{"formula": "rhombohedral CaInAlO4 (calcium indium aluminum oxide)", "sg": "R3m", "xc": "PBEsol", "formation energy [eV/atom]": -2.4}
{"formula": "Hf2Pt2S7Se", "case": "freestanding sheet", "xc": "PET-MAD-S 1.6+D3(BJ) (machine-learned potential)", "formation energy [eV/atom]": -1.1}
{"formula": "cubic CuS4Ti2", "xc": "PBE", "formation energy [eV/atom]": -1.2}
{"formula": "InAlO3", "sg": "R32", "xc": "PBE+D3", "remark": "doubtful: it includes the strain energy of another functional's geometry", "formation energy [eV/atom]": -2.2}
{"formula": "LaFe2Si2", "sg": "I4/mmm", "xc": "LDA", "remark": "doubtful: it includes the strain energy of another functional's geometry", "formation energy [eV/atom]": -0.7}
{"formula": "triclinic NaH4N3C3O4", "sg": "P-1", "xc": "r2SCAN+D3(BJ)", "remark": "doubtful: it includes the strain energy of another functional's geometry", "formation energy [eV/atom]": -0.9}
{"formula": "monoclinic As2Br2ScV", "sg": "Pm", "case": "freestanding sheet, 1-layer-thick film", "xc": "MACE-MPA-0+D3(BJ) (machine-learned potential)", "formation energy [eV/atom]": -0.7}
{"formula": "trigonal InGaSe2 (indium gallium selenide)", "sg": "P-3m1", "xc": "PBE+D3(BJ)", "formation energy [eV/atom]": -0.5}